Simulation summary

According to harmonic transition-state theory on RPBE//rev-vdW-DF2, the CH3N(CH)CHCN(CH2)CH3 + O → CH3N(C)CHCN(CH2)CH3 + OH reaction with all species adsorbed on Co(0001) (remark: close to its periodic image, so may depend on the cell's size) has a log₁₀(k1/s⁻¹), forward step, per site with θ = 1 for each adsorbed reactant, T = 200 °C of 0.6, a log₁₀(k1/s⁻¹), forward step, per site with θ = 1 for each adsorbed reactant, T = 300 °C of 2.8, a log₁₀(k1/s⁻¹), forward step, per site with θ = 1 for each adsorbed reactant, T = 400 °C of 4.4 and a base-10 logarithm of the per-site reverse rate constant in s⁻¹ at 300 °C and unit coverages of -1.0.

At the harmonic transition-state theory on r2SCAN+rVV10//rev-vdW-DF2 level, the elementary step OH* + * → H* + O* on Ir(111) with 9.7 O/nm² pre-adsorbed (1.03 nm² cell) (remark: the same calculation in rev-vdW-DF2 missed its lab check on clean surfaces' barriers; the layer rearranges into a higher form than its reference, and a lower one may exist; the barrier may be too high, as the path starts above the reactants' lowest state; the search may have missed a lower arrangement of the layer) shows a decadic logarithm of the forward rate coefficient in s⁻¹ at 200 °C of -5.3, a decadic logarithm of the forward rate coefficient in s⁻¹ at 300 °C of -2.2, a decadic logarithm of the forward rate coefficient in s⁻¹ at 400 °C of -0.1 and a base-10 logarithm of the per-site reverse rate constant in s⁻¹ at 300 °C and unit coverages of 4.4.

At the harmonic transition-state theory on r2SCAN+rVV10//rev-vdW-DF2 level, the reaction Cu(P(CH3)3)* → Cu* + P(CH3)3* on Al-terminated θ-CuAl2(001) precovered with 10.9 Al per nm² (1.46 nm² cell) (remark: the same calculation in rev-vdW-DF2 missed its lab check on clean surfaces' barriers) shows a decadic logarithm of the forward rate coefficient in s⁻¹ at 200 °C of 4.9, a decadic logarithm of the forward rate coefficient in s⁻¹ at 300 °C of 6.3, a decadic logarithm of the forward rate coefficient in s⁻¹ at 400 °C of 7.3 and a base-10 logarithm of the per-site reverse rate constant in s⁻¹ at 300 °C and unit coverages of 5.6.

At the harmonic transition-state theory on rev-vdW-DF2 level, breakdown of CHNCH already adsorbed on Al/Ir-terminated IrAl(110) into HCN* and CH* (remark: this method missed its lab check on barriers) shows a decadic logarithm of the forward rate coefficient in s⁻¹ at 200 °C of -1.6, a decadic logarithm of the forward rate coefficient in s⁻¹ at 300 °C of 1.0, a decadic logarithm of the forward rate coefficient in s⁻¹ at 400 °C of 2.8 and a base-10 logarithm of the per-site reverse rate constant in s⁻¹ at 300 °C and unit coverages of 3.7.

According to harmonic transition-state theory on RPBE//rev-vdW-DF2, the reaction Al(N(CH3)2)2* → Al(N(CH3)2)* + N(CH3)2* on Al-terminated Al3Ta(110) has a decadic logarithm of the forward rate coefficient in s⁻¹ at 200 °C of 2.5, a decadic logarithm of the forward rate coefficient in s⁻¹ at 300 °C of 4.4, a decadic logarithm of the forward rate coefficient in s⁻¹ at 400 °C of 5.7 and a base-10 logarithm of the per-site reverse rate constant in s⁻¹ at 300 °C and unit coverages of 9.0.

At the harmonic transition-state theory on rev-vdW-DF2 level, the reaction HI* → H* + I* on Si-terminated HfSi(210) (axes b < c < a) (remark: this method missed its lab check on barriers; the saddle is mainly another motion than the bond's breaking) shows a decadic logarithm of the forward rate coefficient in s⁻¹ at 200 °C of 12.2, a decadic logarithm of the forward rate coefficient in s⁻¹ at 300 °C of 12.3, a decadic logarithm of the forward rate coefficient in s⁻¹ at 400 °C of 12.5, a base-10 logarithm of the per-site reverse rate constant in s⁻¹ at 300 °C and unit coverages of 1.3 and a log10 of the reaction probability per gas-surface collision at 300 °C of 0.0.

According to harmonic transition-state theory on r2SCAN+rVV10//rev-vdW-DF2, the elementary step MoO(OH)Br2* + * → MoOBr2* + OH* on Mo(111) (remark: the same calculation in rev-vdW-DF2 missed its lab check on barriers) has a decadic logarithm of the forward rate coefficient in s⁻¹ at 200 °C of 9.2, a decadic logarithm of the forward rate coefficient in s⁻¹ at 300 °C of 9.9, a decadic logarithm of the forward rate coefficient in s⁻¹ at 400 °C of 10.3 and a base-10 logarithm of the per-site reverse rate constant in s⁻¹ at 300 °C and unit coverages of 7.4.

At the harmonic transition-state theory on r2SCAN+rVV10//rev-vdW-DF2 level, MoNF5* → MoNF4* + F* on the Mo/N-terminated β-Mo2N(001) surface (remark: the same calculation in rev-vdW-DF2 missed its lab check on barriers; may include the slab's own magnetism) shows a decadic logarithm of the forward rate coefficient in s⁻¹ at 200 °C of 6.9, a decadic logarithm of the forward rate coefficient in s⁻¹ at 300 °C of 8.0, a decadic logarithm of the forward rate coefficient in s⁻¹ at 400 °C of 8.8 and a base-10 logarithm of the per-site reverse rate constant in s⁻¹ at 300 °C and unit coverages of -3.3.

According to harmonic transition-state theory on r2SCAN+rVV10//rev-vdW-DF2, Al–I bond cleavage (Al(Me-amd)I* → Al(Me-amd)* + I*) on the Al/Co termination of CoAl(110) (Me-amd: N,N'-dimethylacetamidinate) (remark: the same calculation in rev-vdW-DF2 missed its lab check on barriers; a bond is so stretched that an adsorbate may be little more than its pieces; the slab's lower magnetic state isn't used) has a decadic logarithm of the forward rate coefficient in s⁻¹ at 200 °C of 10.4, a decadic logarithm of the forward rate coefficient in s⁻¹ at 300 °C of 10.7 and a decadic logarithm of the forward rate coefficient in s⁻¹ at 400 °C of 10.9.

At the harmonic transition-state theory on RPBE//rev-vdW-DF2 level, CH3F* → CH3* + F* on Al/Rh-terminated RhAl(110) (remark: the reactant is unbound in this method, so this means little) shows a decadic logarithm of the forward rate coefficient in s⁻¹ at 200 °C of 5.6, a decadic logarithm of the forward rate coefficient in s⁻¹ at 300 °C of 7.0 and a decadic logarithm of the forward rate coefficient in s⁻¹ at 400 °C of 8.0.

According to harmonic transition-state theory on optB88-vdW//rev-vdW-DF2, C2H4* → CH2CH* + H* on Al/Ni-terminated NiAl(110) with 6.4 preadsorbed Al(CH3) per nm² (0.94 nm² cell) (remark: the same calculation in rev-vdW-DF2 missed its lab check on clean surfaces' barriers; the layer rearranges into a higher form than its reference, and a lower one may exist; only an estimate, as no saddle converged) has a decadic logarithm of the forward rate coefficient in s⁻¹ at 200 °C of -4.6, a decadic logarithm of the forward rate coefficient in s⁻¹ at 300 °C of -1.9, a decadic logarithm of the forward rate coefficient in s⁻¹ at 400 °C of -0.1, a base-10 logarithm of the per-site reverse rate constant in s⁻¹ at 300 °C and unit coverages of 7.6 and a log10 of the reactive sticking probability at 300 °C, assuming no blocking by the layer of -14.3.

According to harmonic transition-state theory on r2SCAN+rVV10//rev-vdW-DF2, the reaction Ta(NH2)Cl5* → Ta(NH)Cl5* + H* on N-terminated ε-TaN(10-11) (remark: the same calculation in rev-vdW-DF2 missed its lab check on barriers) has a decadic logarithm of the forward rate coefficient in s⁻¹ at 200 °C of 9.3, a decadic logarithm of the forward rate coefficient in s⁻¹ at 300 °C of 9.9, a decadic logarithm of the forward rate coefficient in s⁻¹ at 400 °C of 10.4 and a base-10 logarithm of the per-site reverse rate constant in s⁻¹ at 300 °C and unit coverages of -7.6.

According to harmonic transition-state theory on RPBE//rev-vdW-DF2, the reaction SiCH3* → CH3* + Si* on Si-terminated CoSi2(111) precovered with 16.1 Si per nm² (1.12 nm² cell) has a decadic logarithm of the forward rate coefficient in s⁻¹ at 200 °C of -7.9, a decadic logarithm of the forward rate coefficient in s⁻¹ at 300 °C of -4.2, a decadic logarithm of the forward rate coefficient in s⁻¹ at 400 °C of -1.6 and a base-10 logarithm of the per-site reverse rate constant in s⁻¹ at 300 °C and unit coverages of -5.7.

At the harmonic transition-state theory on rev-vdW-DF2 level, the reaction CH3C(CH2)NH* → CH3C(CH2)N* + H* on Si-terminated NiSi2(111) (remark: this method missed its lab check on barriers) shows a decadic logarithm of the forward rate coefficient in s⁻¹ at 200 °C of 1.3, a decadic logarithm of the forward rate coefficient in s⁻¹ at 300 °C of 3.3, a decadic logarithm of the forward rate coefficient in s⁻¹ at 400 °C of 4.7 and a base-10 logarithm of the per-site reverse rate constant in s⁻¹ at 300 °C and unit coverages of 4.0.

At the harmonic transition-state theory on rev-vdW-DF2 level, SiClI3_ad → SiI3_ad + Cl_ad on TiSi2(021) (C49 phase, Si termination, axes b > c > a) (remark: this method missed its lab check on barriers; the path may rise further; only an estimate, as no saddle converged; further bonds break past the saddle) shows a decadic logarithm of the forward rate coefficient in s⁻¹ at 200 °C of 10.3, a decadic logarithm of the forward rate coefficient in s⁻¹ at 300 °C of 10.6, a decadic logarithm of the forward rate coefficient in s⁻¹ at 400 °C of 10.9 and a log10 of the reaction probability per gas-surface collision at 300 °C of -2.0.

According to harmonic transition-state theory on RPBE//rev-vdW-DF2, CH3CH2CH2CH* → CH3CH2CH2C* + H* on Rh(111) has a decadic logarithm of the forward rate coefficient in s⁻¹ at 200 °C of 13.0, a decadic logarithm of the forward rate coefficient in s⁻¹ at 300 °C of 13.1, a decadic logarithm of the forward rate coefficient in s⁻¹ at 400 °C of 13.1 and a base-10 logarithm of the per-site reverse rate constant in s⁻¹ at 300 °C and unit coverages of 6.7.

According to harmonic transition-state theory on optB88-vdW//rev-vdW-DF2, SiO* + * → O* + Si* on Ru(10-15), with * a surface site (remark: the same calculation in rev-vdW-DF2 missed its lab check on barriers; the saddle has no imaginary mode on a rigid slab) has a decadic logarithm of the forward rate coefficient in s⁻¹ at 200 °C of 1.3, a decadic logarithm of the forward rate coefficient in s⁻¹ at 300 °C of 3.3, a decadic logarithm of the forward rate coefficient in s⁻¹ at 400 °C of 4.7, a base-10 logarithm of the per-site reverse rate constant in s⁻¹ at 300 °C and unit coverages of 1.7 and a log10 of the reaction probability per gas-surface collision at 300 °C of 0.0.

At the harmonic transition-state theory on rev-vdW-DF2 level, bond scission in adsorbed C2H6 to give 2 CH3* on the Al/Sc-terminated surface of Al3Sc(111) (remark: this method missed its lab check on barriers) shows a decadic logarithm of the forward rate coefficient in s⁻¹ at 200 °C of -13.4, a decadic logarithm of the forward rate coefficient in s⁻¹ at 300 °C of -8.7, a decadic logarithm of the forward rate coefficient in s⁻¹ at 400 °C of -5.4, a base-10 logarithm of the per-site reverse rate constant in s⁻¹ at 300 °C and unit coverages of -7.1 and a log10 of the reaction probability per gas-surface collision at 300 °C of -20.7.

According to harmonic transition-state theory on RPBE//rev-vdW-DF2, the reaction Ni(iPr-dad)* → Ni(CH3CH(CH2)NCHCHNCH(CH3)CH3)* + H* on Ni-terminated δ-Ni2Si(100) (axes b < a < c) (iPr-dad: 1,4-diisopropyl-1,4-diazabutadiene) has a decadic logarithm of the forward rate coefficient in s⁻¹ at 200 °C of -1.4, a decadic logarithm of the forward rate coefficient in s⁻¹ at 300 °C of 1.0, a decadic logarithm of the forward rate coefficient in s⁻¹ at 400 °C of 2.7 and a base-10 logarithm of the per-site reverse rate constant in s⁻¹ at 300 °C and unit coverages of 8.7.

According to harmonic transition-state theory on RPBE//rev-vdW-DF2, the reaction of adsorbed AlBr with adsorbed H to form adsorbed Al and adsorbed HBr on W(110) (remark: probably too high; no saddle, and the path may rise further) has a log₁₀(k1/s⁻¹), forward step, per site with θ = 1 for each adsorbed reactant, T = 200 °C of -11.8, a log₁₀(k1/s⁻¹), forward step, per site with θ = 1 for each adsorbed reactant, T = 300 °C of -7.2, a log₁₀(k1/s⁻¹), forward step, per site with θ = 1 for each adsorbed reactant, T = 400 °C of -3.9 and a base-10 logarithm of the per-site reverse rate constant in s⁻¹ at 300 °C and unit coverages of 13.1.

According to harmonic transition-state theory on rev-vdW-DF2, TiCl2(ads) → TiCl(ads) + Cl(ads) on TiSi(210) (Si termination, b < c < a setting) (remark: this method missed its lab check on barriers) has a decadic logarithm of the forward rate coefficient in s⁻¹ at 200 °C of 1.1, a decadic logarithm of the forward rate coefficient in s⁻¹ at 300 °C of 3.2, a decadic logarithm of the forward rate coefficient in s⁻¹ at 400 °C of 4.7 and a base-10 logarithm of the per-site reverse rate constant in s⁻¹ at 300 °C and unit coverages of 12.5.

At the harmonic transition-state theory on rev-vdW-DF2 level, the reaction SiFI3* → SiFI2* + I* on Si-terminated IrSi(011) (axes b < a < c) (remark: this method missed its lab check on barriers; no saddle, as the path falls straight to the products) shows a decadic logarithm of the forward rate coefficient in s⁻¹ at 200 °C of 12.8, a decadic logarithm of the forward rate coefficient in s⁻¹ at 300 °C of 12.7, a decadic logarithm of the forward rate coefficient in s⁻¹ at 400 °C of 12.6, a base-10 logarithm of the per-site reverse rate constant in s⁻¹ at 300 °C and unit coverages of -3.8 and a log10 of the reaction probability per gas-surface collision at 300 °C of 0.0.

According to harmonic transition-state theory on RPBE//rev-vdW-DF2, the reaction Ti(CH3CH(CH3)O)* + H* → Ti* + CH3CH(CH3)OH* on Al-terminated Al3Ti(110) (remark: only an estimate, as no saddle converged) has a log₁₀(k1/s⁻¹), forward step, per site with θ = 1 for each adsorbed reactant, T = 200 °C of -11.0, a log₁₀(k1/s⁻¹), forward step, per site with θ = 1 for each adsorbed reactant, T = 300 °C of -6.8, a log₁₀(k1/s⁻¹), forward step, per site with θ = 1 for each adsorbed reactant, T = 400 °C of -3.8 and a base-10 logarithm of the per-site reverse rate constant in s⁻¹ at 300 °C and unit coverages of 7.7.

According to harmonic transition-state theory on r2SCAN+rVV10//rev-vdW-DF2, cyclo[CH2CH2CH2CH2CH2]* → cyclo[CH2CH2CH2CH2CH]* + H* on Ni(111) (remark: the same calculation in rev-vdW-DF2 missed its lab check on barriers) has a decadic logarithm of the forward rate coefficient in s⁻¹ at 200 °C of 4.5, a decadic logarithm of the forward rate coefficient in s⁻¹ at 300 °C of 5.9, a decadic logarithm of the forward rate coefficient in s⁻¹ at 400 °C of 6.8, a base-10 logarithm of the per-site reverse rate constant in s⁻¹ at 300 °C and unit coverages of 6.6 and a log10 of the reaction probability per gas-surface collision at 300 °C of -4.4.

According to harmonic transition-state theory on optB88-vdW//rev-vdW-DF2, breakdown of Ni(CH2CHCH2)2 already adsorbed on Ni/Si-terminated NiSi(111) into Ni(CH2CHCH2)* and CH2CHCH2* (remark: the same calculation in rev-vdW-DF2 missed its lab check on barriers) has a decadic logarithm of the forward rate coefficient in s⁻¹ at 200 °C of 5.8, a decadic logarithm of the forward rate coefficient in s⁻¹ at 300 °C of 7.0, a decadic logarithm of the forward rate coefficient in s⁻¹ at 400 °C of 7.8, a base-10 logarithm of the per-site reverse rate constant in s⁻¹ at 300 °C and unit coverages of -6.2 and a log10 of the reaction probability per gas-surface collision at 300 °C of 0.0.

According to harmonic transition-state theory on optB88-vdW//rev-vdW-DF2, the surface reaction HCl* + O* → OH* + Cl* on the Cu(111) surface (remark: the same calculation in rev-vdW-DF2 missed its lab check on barriers) has a log₁₀(k1/s⁻¹), forward step, per site with θ = 1 for each adsorbed reactant, T = 200 °C of 12.3, a log₁₀(k1/s⁻¹), forward step, per site with θ = 1 for each adsorbed reactant, T = 300 °C of 12.3, a log₁₀(k1/s⁻¹), forward step, per site with θ = 1 for each adsorbed reactant, T = 400 °C of 12.3 and a base-10 logarithm of the per-site reverse rate constant in s⁻¹ at 300 °C and unit coverages of 0.2.

According to harmonic transition-state theory on rev-vdW-DF2, the reaction MoF5* + H* → MoF4* + HF* on Si-terminated tetragonal MoSi2(112) (remark: this method missed its lab check on barriers; only an estimate, as no saddle converged; further bonds break past the saddle) has a log₁₀(k1/s⁻¹), forward step, per site with θ = 1 for each adsorbed reactant, T = 200 °C of -2.3, a log₁₀(k1/s⁻¹), forward step, per site with θ = 1 for each adsorbed reactant, T = 300 °C of 0.6, a log₁₀(k1/s⁻¹), forward step, per site with θ = 1 for each adsorbed reactant, T = 400 °C of 2.6 and a base-10 logarithm of the per-site reverse rate constant in s⁻¹ at 300 °C and unit coverages of 7.8.

At the harmonic transition-state theory on optB88-vdW//rev-vdW-DF2 level, the reaction SiH2* → SiH* + H* on Si-terminated Mo3Si(110) (remark: the same calculation in rev-vdW-DF2 missed its lab check on barriers) shows a decadic logarithm of the forward rate coefficient in s⁻¹ at 200 °C of 10.1, a decadic logarithm of the forward rate coefficient in s⁻¹ at 300 °C of 10.7 and a decadic logarithm of the forward rate coefficient in s⁻¹ at 400 °C of 11.1.

At the harmonic transition-state theory on optB88-vdW//rev-vdW-DF2 level, the reaction CH3N* → CH2N* + H* on Si-terminated ZrSi2(021) (axes c < a < b) (remark: the same calculation in rev-vdW-DF2 missed its lab check on barriers) shows a decadic logarithm of the forward rate coefficient in s⁻¹ at 200 °C of 4.2, a decadic logarithm of the forward rate coefficient in s⁻¹ at 300 °C of 5.7, a decadic logarithm of the forward rate coefficient in s⁻¹ at 400 °C of 6.7 and a base-10 logarithm of the per-site reverse rate constant in s⁻¹ at 300 °C and unit coverages of 7.3.

At the harmonic transition-state theory on optB88-vdW//rev-vdW-DF2 level, dissociation of adsorbed SiH3Cl into SiH2Cl* and H* on Si-terminated t-WSi2(112) (tetragonal) (remark: the same calculation in rev-vdW-DF2 missed its lab check on barriers; the saddle is mainly another motion than the bond's breaking) shows a decadic logarithm of the forward rate coefficient in s⁻¹ at 200 °C of 8.1, a decadic logarithm of the forward rate coefficient in s⁻¹ at 300 °C of 8.6, a decadic logarithm of the forward rate coefficient in s⁻¹ at 400 °C of 9.0, a base-10 logarithm of the per-site reverse rate constant in s⁻¹ at 300 °C and unit coverages of -0.7 and a log10 of the reaction probability per gas-surface collision at 300 °C of -3.2.

At the harmonic transition-state theory on r2SCAN+rVV10//rev-vdW-DF2 level, the elementary step CHCO* + * → CH* + CO* on Pt(111) (remark: the same calculation in rev-vdW-DF2 missed its lab check on barriers) shows a decadic logarithm of the forward rate coefficient in s⁻¹ at 200 °C of 6.7, a decadic logarithm of the forward rate coefficient in s⁻¹ at 300 °C of 7.9, a decadic logarithm of the forward rate coefficient in s⁻¹ at 400 °C of 8.8 and a base-10 logarithm of the per-site reverse rate constant in s⁻¹ at 300 °C and unit coverages of -2.8.

At the harmonic transition-state theory on rev-vdW-DF2 level, dissociation of adsorbed CHOH into adsorbed HCO and an adsorbed H atom on Al-terminated γ-TiAl(110) (remark: this method missed its lab check on barriers) shows a decadic logarithm of the forward rate coefficient in s⁻¹ at 200 °C of 10.1, a decadic logarithm of the forward rate coefficient in s⁻¹ at 300 °C of 10.6, a decadic logarithm of the forward rate coefficient in s⁻¹ at 400 °C of 10.9 and a base-10 logarithm of the per-site reverse rate constant in s⁻¹ at 300 °C and unit coverages of -1.4.